DFT results

CdMg₅Se₃Te₃ in Pmm2, orthorhombic by HSE06 → D_calc 4.991 g/cc, avg. NN distance rNN 2.805 angstrom, a-axis lattice constant 4.048 angstrom, cell length b 5.753 angstrom, unit-cell edge length c 12.19 angstrom, Te–neighbour distance averaged over the 6 closest atoms 2.934 angstrom
Zn4HgSTe4 in R3m by MACE-MPA-0 (machine-learned potential) → B0 44 GPa
Cu2Ga2SeS3 in C2 by r²SCAN → S-wave velocity of the polycrystalline material 2.795 km/s, elastic Debye temperature θD 346.3 K
InRbSe in Cmcm, orthorhombic, +2% uniaxial deformation along [010], cell otherwise fixed by r2SCANh → calculated band gap Eg 0.5 eV
beta-cristobalite SiO2 in I-42d, +4.5% biaxial strain in the (100) plane, other dimensions held by r²SCAN → avg. NN distance rNN 1.615 angstrom, minimum first-shell coordination distance d_min of Si 1.611 angstrom, longest center-to-vertex distance in the Si coordination polyhedron 1.623 angstrom
PbSSeSn in Pmm2, orthorhombic, +3% biaxial strain parallel to (100) by HSE06 → calculated band gap Eg 0.2 eV
NiSn₂ in I4/mcm, tetragonal by r2SCAN+rVV10 → volume 19 Å³ per atom
AgCaCu in P4/nmm, tetragonal by PBEsol (remark: without LO-TO splitting) → highest phonon wavenumber at q = 0 (without LO–TO splitting) 184 cm^-1
wurtzite beryllium selenide in P6₃mc, hexagonal, +3% biaxial strain parallel to (112̄0) by PBEsol on HSE06 bands + SOC (remark: doubtful) → electron mobility averaged over all directions at 300 K 201.0 cm²/(V s), mean mobility of electrons parallel to the strained plane at T = 300 K 243.8 cm²/(V s), electron mobility perpendicular to the strained plane at 300 K 115.3 cm²/(V s)
AsCsRb₂ in Fm3̄m, cubic by PBEsol → directionally averaged hole effective mass (harmonic mean) 0.767 m₀, Hill shear modulus 7.19 GPa, polycrystalline Young's modulus (Hill) 18.42 GPa, C11 19.13 GPa, C12 11.53 GPa
CsScS2 in P63/mmc, -3% uniaxial strain along [1-100] by HSE06 (remark: without LO-TO splitting) → highest phonon wavenumber at q = 0 (without LO–TO splitting) 379 cm^-1
B₂CaIr₂ in Fddd, orthorhombic by HSE06 → E_form -0.8 eV atom⁻¹
HfSiTi in P4/nmm, tetragonal, +2.4% axial strain in the [110] direction by PBEsol → calculated band gap Eg 0.0 eV
AgPd₃ in I4/mmm, tetragonal by r²SCAN → volume 15 Å³ per atom
C₃N₄Si in Pm, monoclinic by PBEsol → isotropic aggregate VP 12.49 km/s, S-wave velocity of the polycrystalline material 7.664 km/s, elastic Debye temperature θD 1291 K
Sc3AuZn3Si2 in P-62m by HSE06 → calculated band gap Eg 0.0 eV
CsAgTe in P-6m2 by PBEsol → elastic Debye temperature θD 161.0 K
Cs2Sb2SSe3 in P1 by PBEsol → highest phonon frequency at q = 0 for the cell used in the calculation 318.1 cm^-1
Al₃AsP₂ in Pmn2₁, orthorhombic by HISS → calculated Eg (direct) 2.291 eV
CoMoNb₂ in P4/mmm, tetragonal by PBEsol → C12 155.0 GPa, C13 117.8 GPa, C33 346.7 GPa, C44 49.83 GPa, maximum local spin moment 0.600 μ_B, νH 0.350
CuPt₂Zn in P4/mmm, tetragonal by TPSS → DOS within ~0.2 eV of EF 0.454 states/eV per atom, average Fermi velocity 5.838 10⁵ m/s
Cu₂HgS₄Sn in I4̄2m, tetragonal, -0.8% axial strain in the [100] direction by MACE-MPA-0 (machine-learned potential) → energy difference ΔE with respect to the unstrained lattice 0.137 meV per atom, σ (uniaxial, tension positive) -0.241 GPa
OV₂ in P3̄m1, trigonal by r²SCAN (remark: without LO-TO splitting) → highest phonon wavenumber at q = 0 (without LO–TO splitting) 498 cm^-1
BrILi₄O in I4mm, tetragonal by r²SCAN → directionally averaged hole effective mass (harmonic mean) 2.278 m₀
Al₂Pt₂RhRu in P4̄m2, tetragonal by r²SCAN → ρλ along the c-axis 19.75 10⁻¹⁶ Ω m²
Ta5NbRu2 in I4/mmm by HISS → B0 253 GPa
AlCuTi in Imma, orthorhombic by PBEsol → B0 135 GPa
As₂Os₃ in P3̄m1, trigonal by r²SCAN (remark: without LO-TO splitting) → highest phonon wavenumber at q = 0 (without LO–TO splitting) 276 cm^-1
F₅PdRb₂ in P4/mmm, tetragonal, P = 2.5 GPa by HSE12s → volume 18 Å³ per atom
AgAuCu₂ in Pmmm, orthorhombic by LDA → calculated band gap Eg 0.0 eV
AsAuBaSr in F4̄3m, cubic by HSE06 → volume 30 Å³ per atom
CsZnP in P63/mmc by MACE-MPA-0 (machine-learned potential) → E_form -0.4 eV atom⁻¹